Simulation summary

r2SCAN predicts that iron chromium sulfide (No. 12) (-0.8% biaxial strain in the (001) plane) has a longest distance from S to its first shell of neighbours of 2.427 Å and a strain normal to the (001) plane of 0.326 %. r2SCAN predicts that Sc2S2Te (No. 71) (+4.5% biaxial strain in the (100) plane) has a longest distance from S to its first shell of neighbours of 2.696 Å and a strain normal to the (100) plane of -2.102 %. r2SCAN gives Sr2HfS4 (Pbam) (-0.5% uniaxial strain along [010]) a longest distance from S to its first shell of neighbours of 2.638 Å and a mean transverse strain of 0.153 %. r2SCAN predicts that ScBi2SbS6 (No. 1) (+2.4% uniaxial strain along [001]) has a longest distance from S to its first shell of neighbours of 3.345 Å and a mean transverse strain of -0.636 %. r2SCAN predicts that CsKAg2ZrS4 (P2) (-1.2% biaxial strain in the (010) plane) has a longest distance from S to its first shell of neighbours of 2.598 Å and a strain normal to the (010) plane of 0.559 %. r2SCAN gives Ba5SSe4 (Immm) (+2.4% uniaxial strain along [010]) a longest distance from S to its first shell of neighbours of 3.383 Å and a mean transverse strain of -0.322 %. r2SCAN predicts that ordered AgAlS0.5Se1.5 (No. 5) (+2.4% uniaxial strain along [100]) has a longest distance from S to its first shell of neighbours of 2.547 Å and a mean transverse strain of -0.892 %. r2SCAN gives Sr2Hf3S8 (No. 12) (at 4 GPa) a longest distance from S to its first shell of neighbours of 2.918 Å and a change in volume of -6.140 %. r2SCAN predicts that ordered Mg0.5Zn0.5Se0.5S0.5 (No. 1) (-1.2% biaxial strain in the (001) plane) has a longest distance from S to its first shell of neighbours of 2.480 Å and a strain normal to the (001) plane of 1.083 %. PBEsol gives Ag2AlAsS4 (No. 1) (+2.4% biaxial strain in the (001) plane) a longest distance from S to its first shell of neighbours of 2.686 Å and a strain normal to the (001) plane of -2.672 %. HSE06 gives chalcostibite CuSbS2 (Pnma) (+1.2% uniaxial strain along [100]) a longest distance from S to its first shell of neighbours of 2.429 Å and a mean transverse strain of -0.215 %. HSE06+D3 gives bismuth sulfide bromide (No. 11) (-1.6% biaxial strain in the (100) plane) a longest distance from S to its first shell of neighbours of 2.712 Å and a strain normal to the (100) plane of 2.324 %. HSE06 predicts that RaS2 (No. 15) (-1.6% biaxial strain in the (001) plane) has a longest distance from S to its first shell of neighbours of 2.105 Å and a strain normal to the (001) plane of 1.500 %. r2SCAN gives ordered HgSe0.75S0.25 (No. 38) (at 2 GPa) a longest distance from S to its first shell of neighbours of 2.613 Å and a change in volume of -3.970 %. r²SCAN+D3(BJ) predicts that TiPt2S3Se3 (No. 8) (-1.5% biaxial strain in the (001) plane) has a longest distance from S to its first shell of neighbours of 2.507 Å and a strain normal to the (001) plane of 1.631 %. HSE06+D3 gives AuPS2 (Cm) (+1.6% uniaxial strain along [001]) a longest distance from S to its first shell of neighbours of 2.103 Å and a mean transverse strain of -0.462 %. r2SCAN predicts that ordered Cs0.5K0.5HS (No. 6) (-1% biaxial strain in the (100) plane) has a longest distance from S to its first shell of neighbours of 1.345 Å. r²SCAN+D3(BJ) gives ordered Ta3Te1.5S0.5 (No. 38) (-3% uniaxial strain along [010]) a longest distance from S to its first shell of neighbours of 2.609 Å and a mean transverse strain of 1.037 %. r²SCAN+rVV10 predicts that FeC2N2S2 (No. 12) (+0.75% uniaxial strain along [100]) (remark: not the ground state) has a longest distance from S to its first shell of neighbours of 1.643 Å and a mean transverse strain of -0.185 %. HSE06 predicts that Cd3Zn3S2Te4 (No. 8) (+1.5% biaxial strain in the (001) plane) has a longest distance from S to its first shell of neighbours of 2.684 Å and a strain normal to the (001) plane of -0.977 %. r2SCAN gives Sc2SSe2 (No. 71) a longest distance from S to its first shell of neighbours of 2.602 Å. HSE06+D3 predicts that Au2N2C2SO (Pm) (+2% biaxial strain in the (001) plane) has a longest distance from S to its first shell of neighbours of 1.555 Å. r2SCAN predicts that RbKAu2SeS (Amm2) (-0.5% biaxial strain in the (001) plane) has a longest distance from S to its first shell of neighbours of 2.318 Å and a strain normal to the (001) plane of 0.360 %. HSE06 gives BaAg2GeSSe3 (No. 1) (+1% uniaxial strain along [100]) a longest distance from S to its first shell of neighbours of 2.825 Å and a mean transverse strain of -0.259 %. HSE06 gives RhGaS (No. 31) (+1% uniaxial strain along [010]) a longest distance from S to its first shell of neighbours of 2.492 Å and a mean transverse strain of -0.347 %. r2SCAN gives MgCu2SiS4 (No. 31) (-1.2% biaxial strain in the (010) plane) a longest distance from S to its first shell of neighbours of 2.454 Å and a strain normal to the (010) plane of 1.183 %. HSE06+D3 gives C3S2 (Cmce) (at 0.5 GPa) a longest distance from S to its first shell of neighbours of 1.542 Å and a change in volume of -7.646 %. r2SCAN gives ordered Cd0.25Hg0.5Zn0.25Te0.25S0.75 (No. 38) a longest distance from S to its first shell of neighbours of 2.606 Å. r2SCAN predicts that Y6Ge3Se2S (C2/m) (-0.75% biaxial strain in the (001) plane) has a longest distance from S to its first shell of neighbours of 2.922 Å and a strain normal to the (001) plane of 0.531 %. r²SCAN+D3(BJ) gives HfSn2S4Se2 (No. 8) (-2.4% biaxial strain in the (001) plane) a longest distance from S to its first shell of neighbours of 2.641 Å and a strain normal to the (001) plane of 1.504 %. PBEsol gives NbAsS (No. 71) (+3% uniaxial strain along [001]) a longest distance from S to its first shell of neighbours of 2.645 Å and a mean transverse strain of -0.969 %. r²SCAN+D3(BJ) gives Sb4O2S2TeSe (Cm) (-2% uniaxial strain along [010]) a longest distance from S to its first shell of neighbours of 2.439 Å and a mean transverse strain of 0.366 %.